Simulation summary

[DD-PBE0] V_O in amorphous In-Ga-Zn-O (In:Ga:Zn = 1:4:1 at. ratio), 32 electron-trapping sites sampled, Fermi level at the CBM (remark: a learned potential made the glass; not checked against measurements): fraction of sites with stable charge state 0 = 100 %
[HISS] oxygen vacancy in low-density amorphous InGaZnO₄ (4.75 g/cm³), 30 electron-trapping sites sampled, Fermi level at the CBM (remark: a learned potential made the glass; not checked against measurements): fraction of sites with stable charge state 0 = 93 %, fraction of sites with stable charge state +2 = 7 %
[hybrid DFT (HSE06)] an O vacancy holding two H in amorphous Ga2O3, 8 sampled sites that can trap electrons, Fermi level at the conduction band minimum (remark: a learned potential made the glass; not checked against measurements): fraction of sites with stable charge state 0 = 100 %